DFT results

Co2F7 in C2/c, No. 15; r2SCAN+U; largest local moment 3.08 Bohr magnetons; μ_0M_s 0.00 T; energy of the lowest non-ferromagnetic order relative to the ferromagnetic state -59 meV per magnetic atom
MgFe3As2 in P4mm; DFT (r2SCAN); largest local moment 3.10 Bohr magnetons; μ_0M_s 0.00 T; absolute spin polarisation at the Fermi level 0.0 %; energy of the lowest non-ferromagnetic order relative to the ferromagnetic state -11 meV per magnetic atom
EuSeO3 in Ama2; DFT (r2SCAN) (remark: the magnetic order is undecided); largest local moment 6.73 Bohr magnetons; μ_0M_s 0.00 T; energy of the lowest non-ferromagnetic order relative to the ferromagnetic state -1 meV per magnetic atom
NaEuZnO3 in P63mc; DFT (r2SCAN) (remark: the magnetic order is undecided); largest local moment 5.94 Bohr magnetons; μ_0M_s 0.85 T; energy of the lowest non-ferromagnetic order relative to the ferromagnetic state 0.0 meV per magnetic atom
Cs5(O2)2(OH)3·H2O in P1, No. 1; DFT (r2SCAN) (remark: the magnetic order is undecided); largest local moment 0.33 Bohr magnetons; μ_0M_s 0.07 T
CoF6Fe in P2_1/c, No. 14; DFT (PBE); largest local moment 3.78 Bohr magnetons; μ_0M_s 0.00 T; energy of the lowest non-ferromagnetic order relative to the ferromagnetic state -204 meV per magnetic atom
wolframite-type MnO4Re; r2SCAN+U; largest local moment 4.15 Bohr magnetons; absolute spin polarisation at the Fermi level 100 %
BrSTi in P3m1, No. 156; r2SCAN+rVV10 (remark: the magnetic order is undecided); largest local moment 0.74 Bohr magnetons; μ_0M_s 0.18 T; absolute spin polarisation at the Fermi level 100 %; energy of the lowest non-ferromagnetic order relative to the ferromagnetic state 3.3 meV per magnetic atom